Computed values

Crystal & Space group & Functional & Result \\
\hline
zirconium (Zr) & P6$_{3}$/mmc & DFT-r2SCAN & plasma frequency 4.37 eV; rms Fermi velocity 3.40 ×10⁵ m/s; resistivity times mean free path 9.49 ×10⁻¹⁶ Ω m²; lowest plasma frequency 4.29 eV; highest plasma frequency 4.41 eV; resistivity times mean free path along best axis 8.72 ×10⁻¹⁶ Ω m² \\
Mg$_{4}$AgZn$_{3}$ & R-3m & DFT-r2SCAN & volume 18 Å³ per atom \\
Sc$_{2}$MgS & R3m & DFT-r2SCAN & field gradient Vzz (Mg) -1.71 ×10²¹ V/m²; field gradient's asymmetry (Mg) 0.00; quadrupole coupling size (Mg) 8.24 MHz; highest NQR line (Mg) 2.47 MHz; field gradient Vzz (S) 1.14 ×10²¹ V/m²; field gradient's asymmetry (S) 0.00 \\
ScRuPtGa & F-43m & DFT-r2SCAN & absorption of a small sphere in water (400 to 700 nm) 12 μm²/μm³; absorption of a small sphere in water (700 to 1350 nm) 4.7 μm²/μm³ \\
BaCu$_{2}$Au$_{3}$ & P6/mmm & DFT-r2SCAN & bulk modulus 90 GPa \\
Ag$_{5}$SeF$_{2}$ & Cm & DFT-r2SCAN & colour CIELAB (L*) 64; colour CIELAB (a*) 8; colour CIELAB (b*) 5; colour CIELAB (C*) 10 \\
Cs$_{3}$LiBr$_{4}$ & Pnma & r²SCAN+rVV10 & mean Bader basin volume (Cs) 39.2 Å³; mean Bader basin volume (Li) 3.7 Å³; mean Bader basin volume (Br) 44.5 Å³ \\
KNiPaTe$_{3}$ & P2$_{1}$/m & DFT-HSE06 & sizes of the largest moments within atomic spheres (Ni) 0.88 μB; sizes of the largest moments within atomic spheres (Pa) 0.73 μB \\